Simulation summary

HSE06 gives CaAlSiH (11-20) (space group #156) (film thickness 6.2 Å) an E_surf of 1.03 J m⁻².
LDA gives wurtzite AlP (11-20) (space group #186) (film thickness 11.6 Å) (remark: doubtful: it includes the strain energy of another functional's geometry) an E_surf of 0.99 J m⁻².
MACE-MPA-0 (machine-learned potential) predicts that CrRh2 (10-10) (space group #189) (film thickness 12.2 Å) has an E_surf of 2.14 J m⁻².
PBEsol gives Mn2Ni4Zn3 (110) (space group #12) (film thickness 9.9 Å) an E_surf of 2.14 J m⁻².
r2SCAN+SOC gives Ag8As (100) (space group #139) (film thickness 17.3 Å) (remark: doubtful: it includes the strain energy of another functional's geometry) an E_surf of 1.02 J m⁻².
HSE06 gives Th2Ge (101) (space group #140) (film thickness 9.3 Å) (remark: doubtful: it includes the strain energy of another functional's geometry) an E_surf of 1.42 J m⁻².
rVV10 predicts that Rb2K2BeAs2 (11-20) (space group #166) (film thickness 14.2 Å) (remark: doubtful: it includes the strain energy of another functional's geometry) has an E_surf of 0.38 J m⁻².
r2SCAN+D4 gives the (101) surface of Ca3Al2O6 (space group I4/mmm) (7.2 Å film) an E_surf of 1.18 J m⁻².